Simulation summary

DFT-PBE gives a two-dimensional structure of Pt4SeS7 a cell parameter a of 7.186 angstrom and a thickness between the outermost atoms of 2.659 angstrom.
DFT-PBEsol gives a neutral vacant germanium site (Va_Ge) (site 7 of 9) in SnGe9 (space group Cm) (30-atom cell, Sn-rich) (remark: doubtful) a formation energy of 1.66 eV.
DFT-r2SCAN gives DyNiSb (space group F-43m) a near-Fermi-level density of states (DOS, window half-width ≈ 0.2 eV) of 2.442 states/eV per atom, a Fermi velocity averaged over the Fermi surface of 0.356 10⁵ m/s, a spin polarisation in the vicinity of the Fermi level of -96.99 % and a maximum site-projected spin moment of 4.905 Bohr magnetons.
DFT (LDA) gives a two-dimensional structure of HfTiS2Se2 (space group Pm) (2 layers) (remark: doubtful) a WF of 5.56 eV.
AM05 predicts that PbGeSi6C6Sn2 (space group Pm) (remark: doubtful: it includes the strain energy of another functional's geometry) has a formation energy of 0.29 eV atom⁻¹.
DFT-PBEsol gives InPbTe2 (space group P4/mmm) a near-Fermi-level density of states (DOS, window half-width ≈ 0.2 eV) of 0.409 states/eV per atom and a Fermi velocity averaged over the Fermi surface of 5.673 10⁵ m/s.
PBE+D3(BJ) predicts that a sheet of Sb2Se3 (space group Pnma) (2 layers) has an energy of cleavage of 0.55 J m-2.
DFT-PBEsol gives a (11-20) slab of NiTeSe (space group P3m1) (3.7 Å film) an electron affinity of 4.33 eV.
DFT-r2SCAN gives Ni2PAs (space group C2/m) a near-Fermi-level density of states (DOS, window half-width ≈ 0.2 eV) of 0.400 states/eV per atom.
DFT-PBEsol predicts that a (10-10) slab of hafnium nitride (space group P63/mmc) (8.1 Å film) has a WF of 3.79 eV. When HfN (Fm-3m) is measured, the work function is 3.7 eV.
DFT-PBE gives In2Al2SiO8 (space group C2/m) a mean separation ⟨d⟩ between indium and its 4 closest neighbors of 2.056 angstrom.
SevenNet-l3i5 (machine-learned potential) predicts that a neutral titanium interstitial (Ti_i) in Mn5Si3-type pentatitanium trisilicide (32-atom cell, Si-rich) has a formation energy of 3.27 eV.